First-principles data

amorphous InGaZnO4, Ga atom (neighbours O at 1.75, 1.76 and 1.79 Å; nearest metal Ga at 3.04 Å; 2.08 Å from the defect) at an O vacancy (charge +2; the missing O was bonded to 2 Ga and 1 Zn; nearest metals Zn at 1.9 Å, Ga at 2.1 Å, Ga at 2.7 Å, In at 3.6 Å and Ga at 3.8 Å)
functional: HSE06 on r2SCAN geometries
remark: such values missed their lab check; a learned potential made the glass; includes a lasting rearrangement of the glass
C_Q(⁷¹Ga): 68.7 MHz
quadrupole asymmetry parameter η: 0.20